C4Cl6 (C2/m, #12) | SCAN0 | calculated E_g^dir: 6.683 eV
Pb2MnO3 (P-3m1) | r2SCAN | maximum atom-resolved spin moment: 3.894 μB
Pb2ScBiO6 (Fm-3m, #225) | MACE-MPA-0 (machine-learned potential) | formation energy per atom: -1.7 eV/atom
PdCu2Ag (P4/mmm, #123) | OFR2 | density of states N(E) averaged over approximately E_F ± 0.2 eV: 0.285 states/eV per atom | average band velocity magnitude at E_F: 8.298 10⁵ m/s
BeIn2SiN4 (I-42m, #121) | r2SCAN | volumetric mass density: 5.732 g cm⁻³ | average distance from each atom to its closest neighbor: 1.878 angstrom | cell length a: 4.493 angstrom | c: 9.263 angstrom | average distance from the In site to its 4 nearest neighbors: 2.128 angstrom
Hf2Zr2CN3 (R-3m, #166) | r2SCAN | cell length a: 3.240 angstrom | c: 31.81 angstrom | volumetric mass density: 10.22 g cm⁻³ | average distance from each atom to its closest neighbor: 2.263 angstrom
Ga3BN2P2 (P3m1, #156), external pressure of 6 GPa | r2SCAN | ΔV/V_0: -4.509 %
NbZrAl4 (F-43m, #216) | r2SCAN | volume: 17 Å^3/atom